Calculated properties

the reaction Ru(chd)(CO)3(g) → Ru(s) + C6H6(g) + 3 CO(g) + H2(g) (chd: 1,3-cyclohexadiene) was studied in rev-vdW-DF2 (remark: this method missed its lab check, putting depositions too far uphill), where its ΔE_rxn (electronic) equals 2.60 eV, its ΔrG at 200 °C, pi = 1 bar for every gas equals -0.44 eV, its ΔrG at 300 °C, pi = 1 bar for every gas equals -0.99 eV and its ΔrG at 400 °C, pi = 1 bar for every gas equals -1.54 eV.
Within r2SCAN+rVV10//rev-vdW-DF2, the reaction 1/2 Mo3Si(s) + MoOCl4(g) → 2 MoCl2(s) + 1/2 SiO2(s) + 1/2 Mo(s) (remark: this method missed its lab check, putting depositions too far uphill) is found to have a ΔE_rxn (electronic) of -4.07 eV, a ΔrG at 200 °C, pi = 1 bar for every gas of -2.88 eV, a ΔrG at 300 °C, pi = 1 bar for every gas of -2.65 eV and a ΔrG at 400 °C, pi = 1 bar for every gas of -2.42 eV.
Within r2SCAN+rVV10//rev-vdW-DF2, the reaction Sc(Me-amd)Cp2(g) + 3 Al(CH3CH(CH2)CH3)3(g) → Al3Sc(s) + 2 CpH(g) + 3 CH3CH(CH3)CH3(g) + 6 CH3C(CH2)CH3(g) + CH3CHNCH3(g) + HCN(g) + H2(g) (Me-amd: N,N'-dimethylacetamidinate) (remark: this method missed its lab check, putting depositions too far uphill) is found to have a ΔE_rxn (electronic) of 7.12 eV, a ΔrG at 200 °C, pi = 1 bar for every gas of -0.82 eV, a ΔrG at 300 °C, pi = 1 bar for every gas of -2.32 eV and a ΔrG at 400 °C, pi = 1 bar for every gas of -3.80 eV.
Within optB88-vdW//rev-vdW-DF2, the reaction Ir(MeCp)(cod)(g) + 75/2 H2O2(g) → Ir(s) + 14 CO2(g) + 47 H2O(g) (cod: 1,5-cyclooctadiene) (remark: this method missed its lab check, putting depositions too far uphill) is found to have a ΔE_rxn (electronic) of -115.90 eV, a ΔrG at 200 °C, pi = 1 bar for every gas of -131.47 eV, a ΔrG at 300 °C, pi = 1 bar for every gas of -134.55 eV and a ΔrG at 400 °C, pi = 1 bar for every gas of -137.54 eV.
the reaction Rh(Me-amd)(CO)2(g) + 6 N2O(g) → Rh(s) + 4 CO2(g) + 2 HCN(g) + 7/2 H2(g) + 6 N2(g) (Me-amd: N,N'-dimethylacetamidinate) was studied in r2SCAN+rVV10//rev-vdW-DF2 (remark: this method missed its lab check, putting depositions too far uphill), where its ΔE_rxn (electronic) equals -11.29 eV, its ΔrG at 200 °C, pi = 1 bar for every gas equals -17.80 eV, its ΔrG at 300 °C, pi = 1 bar for every gas equals -18.93 eV and its ΔrG at 400 °C, pi = 1 bar for every gas equals -20.07 eV.
the reaction Mo(PhEt)2(g) + 8 HCHO(g) → Mo(s) + 8 C2H2(g) + 8 CO(g) + 10 H2(g) (PhEt: ethylbenzene) was studied in RPBE//rev-vdW-DF2 (remark: this method missed its lab check, putting depositions too far uphill), where its ΔE_rxn (electronic) equals 20.28 eV, its ΔrG at 200 °C, pi = 1 bar for every gas equals 5.96 eV, its ΔrG at 300 °C, pi = 1 bar for every gas equals 3.50 eV and its ΔrG at 400 °C, pi = 1 bar for every gas equals 1.02 eV.
Within r2SCAN+rVV10//rev-vdW-DF2, the net deposition reaction NbI5 (g) + 9⁄2 SiH3CH3 (g) -> NbSi2 (s) + 5⁄2 SiI2 (g) + 27⁄4 H2 (g) + 9⁄2 CH3 (g) (remark: this method missed its lab check, putting depositions too far uphill) is found to have a ΔE_rxn (electronic) of 11.33 eV, a ΔrG at 200 °C, pi = 1 bar for every gas of 5.32 eV, a ΔrG at 300 °C, pi = 1 bar for every gas of 4.25 eV and a ΔrG at 400 °C, pi = 1 bar for every gas of 3.16 eV.
Within r2SCAN+rVV10//rev-vdW-DF2, the reaction Co(iPr-amd)2(g) + 2 SiH4(g) → CoSi2(s) + 2 CH3CCH(g) + 4 CH3CN(g) + C2H4(g) + 9 H2(g) (iPr-amd: N,N'-diisopropylacetamidinate) (remark: this method missed its lab check, putting depositions too far uphill) is found to have a ΔE_rxn (electronic) of 10.37 eV, a ΔrG at 200 °C, pi = 1 bar for every gas of -0.41 eV, a ΔrG at 300 °C, pi = 1 bar for every gas of -2.28 eV and a ΔrG at 400 °C, pi = 1 bar for every gas of -4.16 eV.
the reaction 3 Ir(acac)3(g) + 5/2 Si2H6(g) → Ir3Si5(s) + 9/2 CH3CHCH2(g) + 9 CH2CO(g) + 9/2 C2H4(g) + 9/2 CO2(g) + 15/2 H2(g) (acac: acetylacetonate) was studied in optB88-vdW//rev-vdW-DF2 (remark: this method missed its lab check, putting depositions too far uphill), where its ΔE_rxn (electronic) equals 9.93 eV, its ΔrG at 200 °C, pi = 1 bar for every gas equals -10.13 eV, its ΔrG at 300 °C, pi = 1 bar for every gas equals -13.87 eV and its ΔrG at 400 °C, pi = 1 bar for every gas equals -17.57 eV.
the gas-to-solid reaction forming one WSi2(s) from W(CO)6(g) and 2/3 Si3H8(g), with 6 CO(g) and 8/3 H2(g) as by-products was studied in optB88-vdW//rev-vdW-DF2 (remark: this method missed its lab check, putting depositions too far uphill), where its ΔE_rxn (electronic) equals 3.90 eV, its ΔrG at 200 °C, pi = 1 bar for every gas equals -0.79 eV, its ΔrG at 300 °C, pi = 1 bar for every gas equals -1.68 eV and its ΔrG at 400 °C, pi = 1 bar for every gas equals -2.55 eV.
the reaction 2 Co(Me-amd)2(g) + 11 AlH3(N(CH3)3)(g) → Co2Al9(s) + 2 AlH2(Me-amd)(g) + 11 N(CH3)3(g) + 2 CH3CN(g) + 2 HCN(g) + 31/2 H2(g) + 2 CH4(g) (Me-amd: N,N'-dimethylacetamidinate) was studied in rev-vdW-DF2 (remark: this method missed its lab check, putting depositions too far uphill), where its ΔE_rxn (electronic) equals -3.31 eV, its ΔrG at 200 °C, pi = 1 bar for every gas equals -17.38 eV, its ΔrG at 300 °C, pi = 1 bar for every gas equals -20.02 eV and its ΔrG at 400 °C, pi = 1 bar for every gas equals -22.68 eV.
the reaction 1.321 TaSi2(s) + TaI5(g) → 0.4643 Ta5Si3(s) + 5/4 SiI4(g) was studied in rev-vdW-DF2 (remark: this method missed its lab check, putting depositions too far uphill), where its ΔE_rxn (electronic) equals -0.09 eV, its ΔrG at 200 °C, pi = 1 bar for every gas equals -0.26 eV, its ΔrG at 300 °C, pi = 1 bar for every gas equals -0.30 eV and its ΔrG at 400 °C, pi = 1 bar for every gas equals -0.33 eV.
Within RPBE//rev-vdW-DF2, the reaction 3 Al(CH3CH(CH2)CH3)3(g) + Cu(P(CH3)3)Cp(g) → CuAl2(s) + Al(CH3CH(CH2)CH3)2Cp(g) + 7 CH3C(CH2)CH3(g) + P(CH3)3(g) + 7/2 H2(g) (remark: this method missed its lab check, putting depositions too far uphill) is found to have a ΔE_rxn (electronic) of 2.30 eV, a ΔrG at 200 °C, pi = 1 bar for every gas of -4.63 eV, a ΔrG at 300 °C, pi = 1 bar for every gas of -5.85 eV and a ΔrG at 400 °C, pi = 1 bar for every gas of -7.08 eV.
the reaction 5 MoCl4(g) + 16 SiHCl3(g) → Mo5Si3(s) + 13 SiCl4(g) + 16 HCl(g) was studied in r2SCAN+rVV10//rev-vdW-DF2 (remark: this method missed its lab check, putting depositions too far uphill), where its ΔE_rxn (electronic) equals -2.29 eV, its ΔrG at 200 °C, pi = 1 bar for every gas equals -5.48 eV, its ΔrG at 300 °C, pi = 1 bar for every gas equals -6.10 eV and its ΔrG at 400 °C, pi = 1 bar for every gas equals -6.71 eV.
Within RPBE//rev-vdW-DF2, the reaction TaCl5(g) + 5 AlI3(g) → Ta(s) + 5 AlClI2(g) + 5/2 I2(g) (remark: this method missed its lab check, putting depositions too far uphill) is found to have a ΔE_rxn (electronic) of 3.62 eV, a ΔrG at 200 °C, pi = 1 bar for every gas of 2.46 eV, a ΔrG at 300 °C, pi = 1 bar for every gas of 2.24 eV and a ΔrG at 400 °C, pi = 1 bar for every gas of 2.01 eV.
the reaction Co(acac)2(g) + SiHCl3(g) → CoSi(s) + 2/3 CH2CCHCCH(g) + 4/3 C2H4(g) + 4 CO(g) + 2 H2(g) + 3 HCl(g) (acac: acetylacetonate) was studied in r2SCAN+rVV10//rev-vdW-DF2 (remark: this method missed its lab check, putting depositions too far uphill), where its ΔE_rxn (electronic) equals 11.62 eV, its ΔrG at 200 °C, pi = 1 bar for every gas equals 4.11 eV, its ΔrG at 300 °C, pi = 1 bar for every gas equals 2.77 eV and its ΔrG at 400 °C, pi = 1 bar for every gas equals 1.44 eV.
Within rev-vdW-DF2, the reaction Ni(iPr-amd)2(g) + 2/3 Si3H8(g) → NiSi2(s) + 2 CH3CH(CH3)NCCH2(g) + 2 CH3CN(g) + C2H2(g) + 20/3 H2(g) (iPr-amd: N,N'-diisopropylacetamidinate) (remark: this method missed its lab check, putting depositions too far uphill) is found to have a ΔE_rxn (electronic) of 7.10 eV, a ΔrG at 200 °C, pi = 1 bar for every gas of -1.12 eV, a ΔrG at 300 °C, pi = 1 bar for every gas of -2.54 eV and a ΔrG at 400 °C, pi = 1 bar for every gas of -3.97 eV.
the reaction MoBr4(gas) + 4 SiH3N(CH3)2(gas) ⟶ MoSi2(solid) + 4 CH3NCH2(gas) + 2 SiBr2(gas) + 8 H2(gas) was studied in r2SCAN+rVV10//rev-vdW-DF2 (remark: this method missed its lab check, putting depositions too far uphill), where its ΔE_rxn (electronic) equals 6.04 eV, its ΔrG at 200 °C, pi = 1 bar for every gas equals -0.28 eV, its ΔrG at 300 °C, pi = 1 bar for every gas equals -1.39 eV and its ΔrG at 400 °C, pi = 1 bar for every gas equals -2.51 eV.
the reaction Ti(CH3CH(CH3)O)4(g) + 3 Al(CH3CH(CH2)CH3)3(g) → Al3Ti(s) + 9 CH3C(CH2)CH3(g) + 4 CH3C(CH3)O(g) + 13/2 H2(g) was studied in optB88-vdW//rev-vdW-DF2 (remark: this method missed its lab check, putting depositions too far uphill), where its ΔE_rxn (electronic) equals 12.51 eV, its ΔrG at 200 °C, pi = 1 bar for every gas equals -0.51 eV, its ΔrG at 300 °C, pi = 1 bar for every gas equals -2.81 eV and its ΔrG at 400 °C, pi = 1 bar for every gas equals -5.12 eV.
the reaction 2 NiCp2(g) + 3 SiH2Cl2(g) → Ni2Si(s) + 4 CpH(g) + 2 SiCl2(g) + 2 HCl(g) was studied in rev-vdW-DF2 (remark: this method missed its lab check, putting depositions too far uphill), where its ΔE_rxn (electronic) equals 0.72 eV, its ΔrG at 200 °C, pi = 1 bar for every gas equals -1.32 eV, its ΔrG at 300 °C, pi = 1 bar for every gas equals -1.76 eV and its ΔrG at 400 °C, pi = 1 bar for every gas equals -2.19 eV.
Within optB88-vdW//rev-vdW-DF2, the reaction Ru(EtCp)2(g) + SiHCl3(g) → RuSi(s) + 2 cyclo[C(CHCH3)CHCHCHCH](g) + 3 HCl(g) (remark: this method missed its lab check, putting depositions too far uphill) is found to have a ΔE_rxn (electronic) of 3.67 eV, a ΔrG at 200 °C, pi = 1 bar for every gas of 1.06 eV, a ΔrG at 300 °C, pi = 1 bar for every gas of 0.58 eV and a ΔrG at 400 °C, pi = 1 bar for every gas of 0.11 eV.
Within optB88-vdW//rev-vdW-DF2, the reaction TaBr5(g) + 13/4 SiHCl3(g) + 13/4 H2(g) → TaSi2(s) + 5/4 SiBr4(g) + 39/4 HCl(g) (remark: this method missed its lab check, putting depositions too far uphill) is found to have a ΔE_rxn (electronic) of 7.15 eV, a ΔrG at 200 °C, pi = 1 bar for every gas of 4.89 eV, a ΔrG at 300 °C, pi = 1 bar for every gas of 4.43 eV and a ΔrG at 400 °C, pi = 1 bar for every gas of 3.97 eV.
Within rev-vdW-DF2, the reaction 3/2 RhSi(s) + Rh(C2H4)2Cp(g) → 1/2 Rh5Si3(s) + 23/4 C(s) + 13/4 CH4(g) (remark: this method missed its lab check, putting depositions too far uphill) is found to have a ΔE_rxn (electronic) of -5.26 eV, a ΔrG at 200 °C, pi = 1 bar for every gas of -6.59 eV, a ΔrG at 300 °C, pi = 1 bar for every gas of -6.85 eV and a ΔrG at 400 °C, pi = 1 bar for every gas of -7.08 eV.
Within r2SCAN+rVV10//rev-vdW-DF2, the reaction 3 MoCl5(g) + SiCl4(g) + 19/2 H2(g) → Mo3Si(s) + 19 HCl(g) (remark: this method missed its lab check, putting depositions too far uphill) is found to have a ΔE_rxn (electronic) of 4.10 eV, a ΔrG at 200 °C, pi = 1 bar for every gas of 0.30 eV, a ΔrG at 300 °C, pi = 1 bar for every gas of -0.50 eV and a ΔrG at 400 °C, pi = 1 bar for every gas of -1.28 eV.
the reaction Ti(N(CH3)2)4(g) + Si2Cl6(g) + H2(g) → TiSi2(s) + 4 CH3NCH2(g) + 6 HCl(g) was studied in RPBE//rev-vdW-DF2 (remark: this method missed its lab check, putting depositions too far uphill), where its ΔE_rxn (electronic) equals 7.99 eV, its ΔrG at 200 °C, pi = 1 bar for every gas equals 2.49 eV, its ΔrG at 300 °C, pi = 1 bar for every gas equals 1.48 eV and its ΔrG at 400 °C, pi = 1 bar for every gas equals 0.48 eV.
the reaction 15 AlH3(N(CH3)3)(g) + 2 IrF6(g) → Ir2Al9(s) + 6 AlHF2(g) + 15 N(CH3)3(g) + 39/2 H2(g) was studied in RPBE//rev-vdW-DF2 (remark: this method missed its lab check, putting depositions too far uphill), where its ΔE_rxn (electronic) equals -33.14 eV, its ΔrG at 200 °C, pi = 1 bar for every gas equals -48.51 eV, its ΔrG at 300 °C, pi = 1 bar for every gas equals -51.47 eV and its ΔrG at 400 °C, pi = 1 bar for every gas equals -54.45 eV.
Within RPBE//rev-vdW-DF2, the reaction Ru(EtCp)2(g) + 1/2 [AlCl3]2(g) + 13/2 H2(g) → RuAl(s) + 7 C2H4(g) + 3 HCl(g) (remark: this method missed its lab check, putting depositions too far uphill) is found to have a ΔE_rxn (electronic) of 3.07 eV, a ΔrG at 200 °C, pi = 1 bar for every gas of 1.04 eV, a ΔrG at 300 °C, pi = 1 bar for every gas of 0.51 eV and a ΔrG at 400 °C, pi = 1 bar for every gas of 0.02 eV.
Within r2SCAN+rVV10//rev-vdW-DF2, the reaction TaI5(g) + 14 AlH(CH3)2(g) → Al3Ta(s) + 15/2 Al(CH3)3(g) + 2 Al(CH3)2I(g) + 3/2 Al(CH3)I2(g) + 7 H2(g) (remark: this method missed its lab check, putting depositions too far uphill) is found to have a ΔE_rxn (electronic) of -10.29 eV, a ΔrG at 200 °C, pi = 1 bar for every gas of -10.54 eV, a ΔrG at 300 °C, pi = 1 bar for every gas of -10.65 eV and a ΔrG at 400 °C, pi = 1 bar for every gas of -10.77 eV.
Within optB88-vdW//rev-vdW-DF2, the reaction 5 TaCl5(g) + 25/4 N2H4(g) → Ta5N6(s) + 13/4 N2(g) + 25 HCl(g) (remark: this method missed its lab check, putting depositions too far uphill) is found to have a ΔE_rxn (electronic) of 5.18 eV, a ΔrG at 200 °C, pi = 1 bar for every gas of -7.91 eV, a ΔrG at 300 °C, pi = 1 bar for every gas of -10.02 eV and a ΔrG at 400 °C, pi = 1 bar for every gas of -12.16 eV.